| crystal | space group | case | functional | remark | result |
|---|---|---|---|---|---|
| Ba2La2O5 | P4/mmm | - | GGA-PBEsol | - | formation energy -2.9 eV per atom |
| ordered Mo0.25W0.75Te2 | Cm | - | optB88-vdW | doubtful: it includes the strain energy of another functional's geometry | energy relative to the Pm order -1.056 meV/atom |
| Sn4Ge4SeSTe6 | Pm | +2% biaxial strain in the (001) plane | PBE0 | - | calculated band gap 1.1 eV |
| Zn6La2Ca | P6/mmm | - | MACE-MPA-0 (machine-learned potential) | - | volume 23 Å³ per atom |
| Al2CdNi3 | P4/mmm | - | RPA@r2SCAN | - | formation energy -0.4 eV per atom |
| Fe6CoNi5 | P2/m | - | PET-OMat-S (machine-learned potential) | without LO-TO splitting | highest zone-center phonon 284 cm⁻¹ |
| HgAg2SiS2Te2 | C2 | - | GGA-PBEsol | - | electron effective mass 0.09 electron masses |
| ScInGe2O7 | C2 | - | MACE-MPA-0+D3(BJ) (machine-learned potential) | - | shear modulus (Hill average) 48.79 GPa; Young's modulus (Hill average) 130.9 GPa; Poisson's ratio (Hill average) 0.342; longitudinal speed of sound in a polycrystal 6.459 km/s; transverse speed of sound in a polycrystal 3.168 km/s; elastic Debye temperature 451.1 K |